DFT results

amorphous In-Ga-Zn oxide (In:Ga:Zn = 2:1:1), Zn atom (bonded to 4 O; 3.67 Å from the defect) at an O vacancy holding two H (charge 0; as two H on metals; the missing O was bonded to 1 In, 1 Ga and 1 Zn; nearest metals Zn at 1.5 Å, Ga at 2.0 Å, In at 2.2 Å, Ga at 2.8 Å and Zn at 3.7 Å); HSE06 on r2SCAN geometries (remark: such values missed their lab check; a learned potential made the glass); quadrupole coupling C_Q of ⁶⁷Zn: 25.8 MHz
a free-standing (011) film of 8 cation layers cut from monoclinic (P21/c) HfO2, with 3 × (O replaced by NH) on each face per 37 Å² cell; HSE06 on r2SCAN+rVV10 geometries (remark: this method missed its lab check; sensitive to the arrangement of H; the k-mesh can miss a band edge); ionisation energy (from the bulk band edge, mean of both faces): 6.21 eV
loss of one H atom from adsorbed CH₃C(CH₂)N to the surface, forming CH₂C(CH₂)N* and H*, on Al-terminated CuAl₂(001) (θ phase); harmonic transition-state theory on optB88-vdW//rev-vdW-DF2 (remark: the same calculation in rev-vdW-DF2 missed its lab check on barriers; the surface itself rearranges); log10 of the forward rate constant in s⁻¹ (200 °C): 3.4; log10 of the forward rate constant in s⁻¹ (300 °C): 4.9; log10 of the forward rate constant in s⁻¹ (400 °C): 6.1; log10 of the backward rate constant in s⁻¹ (300 °C, per site at unit coverages): 2.0
diamond (carbon), C-C pair (Cᵢ–Cᵢ), charge +1, spin 1/2, about C2h symmetry, nucleus: C with 4 C at 1.52 to 1.65 Å, 2.44 Å from the atom with the most spin, mean of 2 alike; PBEsol on HSE06 geometries (remark: not a gapped ground state in this method); isotropic ¹³C hyperfine coupling a: 6.87 MHz; axial ¹³C hyperfine coupling b (A∥ = a + 2b): 1.23 MHz; net spin on the atom (in its Voronoi cell): 0.009 electrons